| Formula | Symmetry | Theory | Result |
|---|---|---|---|
| Ge3Ga3Sb3SeS2 | P31m | rVV10 | V/N 27.2 Å³/atom |
| ordered K0.5Na0.5MgAs | P4mm | r2SCAN+D4 | effective mass of electrons 0.18 m_0 |
| VO | P-62m | MS2 | magnetic moment 0.55 μB per atom |
| NaAgCdPbO4 | I-4 | GGA-PBEsol | formation enthalpy -0.82 eV/atom |